An O atom (bonded to 1 In and 2 Ga; 2.72 Å from the defect) at an O vacancy holding two H (charge +2; as one H on metal and a hydroxyl; the missing O was bonded to 2 In, 1 Ga and 1 Zn; nearest metals Ga at 2.0 Å, In at 2.2 Å, Zn at 2.5 Å, In at 2.5 Å and Zn at 3.2 Å) in amorphous InGaZnO4 was studied in r2SCAN (remark: not checked against measurements; a learned potential made the glass; without the cell's charged background, about 0.2 eV higher per unit of positive charge; with the core hole its sign may differ), where its O 1s binding energy shift without final-state effects, relative to the O average in the defect-free film equals -0.25 eV and its O 1s BE shift (initial state only, same atom, defective minus pristine) equals 0.04 eV.